Calculated properties

formula; system; method; remark; result
amorphous Al2O3 with 7.2 OH per nm², carrying the product of Ru(dmbd)(CO)3 → Ru(dmbd)(CO)2* + CO; reaction Ru(dmbd)(CO)2* + H2 → Ru(dmbd)(CO)2(H2) (which leaves the surface), 1.11 nm² cell, gas at 10 Pa; transition-state theory on optB88-vdW//r2SCAN+rVV10; "not checked against measurements; one patch of a glass that a learned potential made; the slab has a lower form"; "Arrhenius activation energy E_a with the adsorbed state as initial state, T = 250 °C 0.74 eV; decadic logarithm of the rate coefficient in s⁻¹ for reaction out of the adsorbed state at 250 °C 4.7; log k_b (base 10, backward reaction, s⁻¹) at 250 °C 10.0; Arrhenius-form activation energy for release of the gaseous product from the surface at 250 °C 0.79 eV; lg(k_des/s⁻¹) for gaseous product desorption, T = 250 °C 10.5; log10 of the reaction probability per surface collision at 250 °C -7.5"
OH- and NH-terminated β-Si3N4(0001) (6.0 OH/nm², 6.0 NH/nm²); reaction O-H* + Hf(NO3)4 → O-Hf(NO3)3* + HNO3, supercell area 1.50 nm², p_gas = 10 Pa; transition-state theory on rev-vdW-DF2//r2SCAN+rVV10; "this method missed its lab check on sticking probabilities; includes a surface proton's move; the slab has a lower form"; "Arrhenius activation energy E_a with the adsorbed state as initial state, T = 250 °C 0.94 eV; decadic logarithm of the rate coefficient in s⁻¹ for reaction out of the adsorbed state at 250 °C 3.0"
amorphous SiO2 with 4.1 OH/nm²; "reaction [CH3O3S]* + Mo(CO)6 → [CH3O3S]Mo(CO)5* + CO at a full inhibitor layer of methanesulfonic acid (bound by MeSO3H + OH* → CH3SO3* + H2O; 3.4 per nm²), supercell area 1.45 nm², p_gas = 10 Pa"; transition-state theory on HSE06-D3(BJ)//r2SCAN+rVV10; "not checked against measurements; one patch of a glass that a learned potential made; the slab has a lower form; with estimated vibrations"; "Arrhenius activation energy E_a with the adsorbed state as initial state, T = 250 °C 1.53 eV; decadic logarithm of the rate coefficient in s⁻¹ for reaction out of the adsorbed state at 250 °C -1.8; log k_b (base 10, backward reaction, s⁻¹) at 250 °C 7.9; Arrhenius-form activation energy for release of the gaseous product from the surface at 250 °C 0.13 eV; lg(k_des/s⁻¹) for gaseous product desorption, T = 250 °C 12.3; log10 of the reaction probability per surface collision at 250 °C -12.9"
bare (100) face of TiN; reaction SiH3(NSi2H6) → SiH2(NSi2H6)* + H*, supercell area 1.16 nm², p_gas = 10 Pa; transition-state theory on optB88-vdW//r2SCAN+rVV10; "r2SCAN+rVV10 missed its lab check on sticking probabilities; with estimated vibrations"; "Arrhenius activation energy E_a with the adsorbed state as initial state, T = 250 °C 0.94 eV; decadic logarithm of the rate coefficient in s⁻¹ for reaction out of the adsorbed state at 250 °C 4.6; log k_b (base 10, backward reaction, s⁻¹) at 250 °C 9.3; log10 of the reaction probability per surface collision at 250 °C -1.3"
amorphous HfO2 with 6.7 OH/nm²; "reaction [C4H9O3P]H* + Hf(NEtMe)4 → [C4H9O3P]Hf(NEtMe)3* + HNEtMe (Hf(NEtMe)4 = tetrakis(ethylmethylamido)hafnium) at a full inhibitor layer of butylphosphonic acid (bound by BuPO3H2 + OH* → PC4H10O3* + H2O; 3.3 per nm²), less one molecule per cell,, supercell area 1.19 nm², p_gas = 10 Pa"; transition-state theory on HSE06-D3(BJ)//r2SCAN+rVV10; "not checked against measurements; an unconfirmed saddle; one patch of a glass that a learned potential made; with estimated vibrations"; "Arrhenius activation energy E_a with the adsorbed state as initial state, T = 250 °C 0.75 eV; decadic logarithm of the rate coefficient in s⁻¹ for reaction out of the adsorbed state at 250 °C 3.9; log10 of the reaction probability per surface collision at 250 °C -2.9"
bare W(110) slab; "reaction [C2H5O]* + Mo(NtBu)2(NMe2)2 → NMe2* + [C2H5O]Mo(NtBu)2(NMe2) (Mo(NtBu)2(NMe2)2 = bis(tert-butylimido)bis(dimethylamido)molybdenum) at a full inhibitor layer of ethanol (bound by EtOH → C2H5O* + ½ H2; 6.7 per nm²), supercell area 1.48 nm², p_gas = 10 Pa"; transition-state theory on rev-vdW-DF2//r2SCAN+rVV10; "not checked against measurements; a higher saddle may lie on the way; an inhibitor lifts off the surface, over an unknown barrier; from a constrained structure, not a true saddle; with estimated vibrations"; "Arrhenius activation energy E_a with the adsorbed state as initial state, T = 250 °C 2.75 eV; decadic logarithm of the rate coefficient in s⁻¹ for reaction out of the adsorbed state at 250 °C -17.2; log k_b (base 10, backward reaction, s⁻¹) at 250 °C -4.9; log10 of the reaction probability per surface collision at 250 °C -31.2"
bare Ru(0001) slab; "reaction Ti(NMe2)4 → C8H23N4Ti* + H* (by C-H scission; Ti(NMe2)4 = tetrakis(dimethylamido)titanium) at a full inhibitor layer of butanethiol (bound by BuSH → C4H9S* + ½ H2; 5.7 per nm²), supercell area 1.57 nm², p_gas = 10 Pa"; transition-state theory on rev-vdW-DF2//r2SCAN+rVV10; "not checked against measurements; a surface atom is drawn up, over an unknown barrier; from a constrained structure, not a true saddle; with estimated vibrations"; "Arrhenius activation energy E_a with the adsorbed state as initial state, T = 250 °C 5.18 eV; decadic logarithm of the rate coefficient in s⁻¹ for reaction out of the adsorbed state at 250 °C -41.8; log10 of the reaction probability per surface collision at 250 °C -56.7"